First-principles data

Q: What does RPBE//rev-vdW-DF2 give for the formation of Al(N(CH$_{3}$)$_{2}$)3* and Cl* from Al(N(CH$_{3}$)$_{2}$)3Cl* on the RuAl(100) slab terminated by Al atoms?
A: The activation energy from the adsorbed reactant is 0.71 eV.

Q: What does RPBE//rev-vdW-DF2 give for the surface dissociation step CH3C(C)N* + * → CH3CC* + N* on Al/Ni-terminated NiAl(110)?
A: The activation energy from the adsorbed reactant is 1.20 eV.

Q: What does rev-vdW-DF2 give for the decomposition of adsorbed SiHOC(CH$_{3}$)(CHC(CH$_{3}$)(O)) to adsorbed SiOC(CH$_{3}$)(CHC(CH$_{3}$)(O)) and an adsorbed hydrogen atom on the silicon-terminated (011) surface of IrSi (indexed with b < a < c) (remark: this method missed its lab check)?
A: The activation energy from the adsorbed reactant is 0.80 eV.

Task: estimate the RPBE//rev-vdW-DF2 result for the reaction C2H4* → 2 CH2* on Ni-terminated δ-Ni2Si(100) (axes b < a < c).
Answer: activation energy from the adsorbed reactant 2.01 eV and transition-state energy referenced to the vapour-phase reactant 1.23 eV

Task: estimate the optB88-vdW//rev-vdW-DF2 result for the formation of adsorbed 1,5-cyclooctadiene and H* from cyclo[CH$_{2}$CH$_{2}$CH$_{2}$CHCH$_{2}$CH$_{2}$CHCH]* on Ir(111) (cod: 1,5-cyclooctadiene) (remark: the same calculation in rev-vdW-DF2 missed its lab check).
Answer: activation energy from the adsorbed reactant 0.85 eV

Task: estimate the optB88-vdW//rev-vdW-DF2 result for SiCl$_{3}$OCH(CH$_{2}$N(CH$_{3}$)$_{2}$)(CH$_{3}$)* → SiCl$_{2}$OCH(CH$_{2}$N(CH$_{3}$)$_{2}$)(CH$_{3}$)* + Cl* on the Si-terminated NiSi$_{2}$(111) surface (remark: the same calculation in rev-vdW-DF2 missed its lab check).
Answer: activation energy from the adsorbed reactant 0.53 eV and transition-state energy referenced to the vapour-phase reactant -0.74 eV

Q: What does rev-vdW-DF2 give for the reaction Ru(cyclo[CCHCHCHCHCH])* → Ru* + cyclo[CCHCHCHCHCH]* on Ru(0001) (remark: this method missed its lab check)?
A: The activation energy from the adsorbed reactant is 0.36 eV.

Q: What does RPBE//rev-vdW-DF2 give for the O-transfer step from adsorbed CF$_{2}$O to the Cu(111) surface, CF$_{2}$O* → CF$_{2}$* + O*?
A: The activation energy from the adsorbed reactant is 2.10 eV and the transition-state energy referenced to the vapour-phase reactant is 2.20 eV.

Q: What does r²SCAN+rVV10//rev-vdW-DF2 give for I atom transfer from adsorbed SiF$_{3}$I to the Si-terminated (112) surface of tetragonal MoSi$_{2}$, leaving SiF$_{3}$* (remark: the same calculation in rev-vdW-DF2 missed its lab check)?
A: The activation energy from the adsorbed reactant is 0.39 eV and the transition-state energy referenced to the vapour-phase reactant is -0.01 eV.

Q: What does r²SCAN+rVV10//rev-vdW-DF2 give for the H-transfer step from adsorbed HCHO to the Rh(211) surface, HCHO* → HCO* + H* (remark: the same calculation in rev-vdW-DF2 missed its lab check; the slab's lower magnetic state isn't used)?
A: The activation energy from the adsorbed reactant is 0.15 eV and the transition-state energy referenced to the vapour-phase reactant is -1.51 eV.

Task: estimate the rev-vdW-DF2 result for the reaction Ni(iPr-dad)* → Ni(CH3CH(CH3)NCHCHNC(CH3)CH3)* + H* on Ni/Si-terminated NiSi(111) (iPr-dad: 1,4-diisopropyl-1,4-diazabutadiene) (remark: this method missed its lab check; the barrier may be far too high, as the path may not begin at the reactant's lowest pose).
Answer: activation energy from the adsorbed reactant 0.96 eV

Q: What does optB88-vdW//rev-vdW-DF2 give for the reaction Al(N(CH3)2)2(CH3)* → Al(N(CH3)2)2* + CH3* on Al-terminated γ-TiAl(110) (remark: the same calculation in rev-vdW-DF2 missed its lab check; the saddle has no imaginary mode on a rigid slab)?
A: The activation energy from the adsorbed reactant is 0.80 eV and the transition-state energy referenced to the vapour-phase reactant is -1.89 eV.

Q: What does optB88-vdW//rev-vdW-DF2 give for splitting of chemisorbed AlFI into adsorbed AlI and a fluorine adatom on Al-terminated Al$_{3}$Ti(110) (remark: the same calculation in rev-vdW-DF2 missed its lab check)?
A: The activation energy from the adsorbed reactant is 0.57 eV.

Q: What does r²SCAN+rVV10//rev-vdW-DF2 give for the reaction C2H2* → 2 CH* on Si-terminated TiSi(210) (axes b < c < a) (remark: the same calculation in rev-vdW-DF2 missed its lab check)?
A: The activation energy from the adsorbed reactant is 1.39 eV and the transition-state energy referenced to the vapour-phase reactant is -1.34 eV.

Q: What does rev-vdW-DF2 give for the reaction Ir(acac)3* → Ir(CH3C(O)CHC(CH2)O)(acac)2* + H* on Al/Ir-terminated IrAl(110) (acac: acetylacetonate) (remark: this method missed its lab check)?
A: The activation energy from the adsorbed reactant is 0.52 eV and the transition-state energy referenced to the vapour-phase reactant is -0.75 eV.

Task: estimate the rev-vdW-DF2 result for the loss of one H atom from adsorbed N$_{2}$H$_{4}$ to the Mo(110) surface, leaving NH$_{2}$NH* and H*, at a bromine precoverage of 3.6 atoms per nm² (cell cross-section 1.12 nm^2) (remark: this method missed its lab check on clean surfaces' barriers).
Answer: activation energy from the adsorbed reactant 0.62 eV, reverse barrier referenced to the products adsorbed separately 1.63 eV and transition-state energy relative to that on the clean surface, both referenced to the gas phase 0.03 eV

Q: What does RPBE//rev-vdW-DF2 give for the surface reaction COOH(a) → CO(a) + OH(a) on Si-terminated MnP-structured RhSi(011) (axes b < a < c) (remark: the saddle is mainly another motion than the bond's breaking)?
A: The activation energy from the adsorbed reactant is 0.83 eV.

Q: What does r²SCAN+rVV10//rev-vdW-DF2 give for the reaction CoO(Cp)* → CoO* + (Cp)* on Co(0001) (remark: the same calculation in rev-vdW-DF2 missed its lab check; the saddle has no imaginary mode on a rigid slab; its magnetic state may differ from rev-vdW-DF2's; the barrier may be far too high, as the path may not begin at the reactant's lowest pose)?
A: The activation energy from the adsorbed reactant is 0.72 eV.

Task: estimate the optB88-vdW//rev-vdW-DF2 result for the reaction CHCHCCHCHC* → CCHCHCCHC* + H* on Ni(111) (remark: the same calculation in rev-vdW-DF2 missed its lab check).
Answer: activation energy from the adsorbed reactant 0.63 eV

Task: estimate the RPBE//rev-vdW-DF2 result for the reaction MoO(NH2)Cl* → MoO(HCl)(NH)* on Mo/N-terminated β-Mo2N(001).
Answer: activation energy from the adsorbed reactant 2.72 eV

Q: What does optB88-vdW//rev-vdW-DF2 give for the elementary step Ta(cyclo[CCHCHCHCH])(CO)$_{4}$* → Ta(CO)$_{4}$* + cyclo[CCHCHCHCH]* over Al$_{3}$Ta(110) with Al termination (remark: the same calculation in rev-vdW-DF2 missed its lab check)?
A: The activation energy from the adsorbed reactant is 0.31 eV.

Q: What does rev-vdW-DF2 give for splitting of chemisorbed SiH$_{3}$F into adsorbed SiH$_{2}$F and a hydrogen adatom on Si-terminated NbSi$_{2}$(10$\bar{1}$2) (remark: this method missed its lab check)?
A: The activation energy from the adsorbed reactant is 0.05 eV and the transition-state energy referenced to the vapour-phase reactant is -0.95 eV.

Q: What does optB88-vdW//rev-vdW-DF2 give for the surface reaction CH$_{3}$CH_ads → CH$_{3}$_ads + CH_ads at the Al/Sc-terminated (111) surface of Al$_{3}$Sc (remark: the same calculation in rev-vdW-DF2 missed its lab check)?
A: The activation energy from the adsorbed reactant is 1.76 eV.

Q: What does optB88-vdW//rev-vdW-DF2 give for the reaction cyclo[C(CH3)CH2CH2CHCH]* → MeCpH* + H* on Pt(111) (MeCpH: 1-methylcyclopentadiene) (remark: the same calculation in rev-vdW-DF2 missed its lab check)?
A: The activation energy from the adsorbed reactant is 0.81 eV.

Task: estimate the RPBE//rev-vdW-DF2 result for the elementary step CHNH$_{2}$* → CNH$_{2}$* + H* over the silicon-terminated (021) facet of C49-phase TiSi$_{2}$ (axis convention a < c < b).
Answer: activation energy from the adsorbed reactant 0.95 eV

Q: What does rev-vdW-DF2 give for CHCHCHCHCCH* decomposition to CHCHCH* + CHCCH* on an Si-terminated PtSi(011) slab with axes labelled so that b < a < c (remark: this method missed its lab check)?
A: The activation energy from the adsorbed reactant is 1.44 eV.

Q: What does RPBE//rev-vdW-DF2 give for dissociation of surface-bound cyclo[C(CCH$_{3}$)CHCHCHCH] into cyclo[C(CCH$_{3}$)CCHCHCH]* and H* on CoSi$_{2}$(111) terminated by Si?
A: The activation energy from the adsorbed reactant is 0.36 eV.

Q: What does rev-vdW-DF2 give for the surface reaction TiH(NH$_{2}$)Cl_ads → TiHCl_ads + NH$_{2}$_ads at the N/Ti-terminated (100) surface of TiN (remark: this method missed its lab check)?
A: The activation energy from the adsorbed reactant is 1.57 eV.

Q: What does r²SCAN+rVV10//rev-vdW-DF2 give for the formation of SiHCl$_{2}$* and H* from SiH$_{2}$Cl$_{2}$* on the Co/Si-terminated CoSi(100) slab with Co preadsorbed at an areal density of 20.5 nm⁻² (cell cross-section 1.17 nm^2) (remark: the same calculation in rev-vdW-DF2 missed its lab check on clean surfaces' barriers; the energy of spin polarization is rev-vdW-DF2's; it may split as it lands; the saddle is mainly another motion than the bond's breaking; the slab's lower magnetic state isn't used; further bonds break past the saddle)?
A: The activation energy from the adsorbed reactant is 0.16 eV.

Q: What does RPBE//rev-vdW-DF2 give for the decomposition of chemisorbed or physisorbed CH$_{3}$CHCH$_{2}$ to surface-bound CH$_{2}$CHCH$_{2}$ and H on Al/Rh-terminated RhAl(110)?
A: The activation energy from the adsorbed reactant is 0.83 eV and the transition-state energy referenced to the vapour-phase reactant is 0.62 eV.

Q: What does optB88-vdW//rev-vdW-DF2 give for the reaction cyclo[CH(Si)CHCHCHCH]* → (Cp)* + Si* on Si-terminated ZrSi2(021) (axes c < a < b) (remark: the same calculation in rev-vdW-DF2 missed its lab check; the saddle has no imaginary mode on a rigid slab)?
A: The activation energy from the adsorbed reactant is 0.33 eV.

Task: estimate the rev-vdW-DF2 result for the reaction AlH2(EtCp)* → AlH(EtCp)* + H* on Al/Co-terminated CoAl(110) (remark: this method missed its lab check).
Answer: activation energy from the adsorbed reactant 0.05 eV and transition-state energy referenced to the vapour-phase reactant -3.90 eV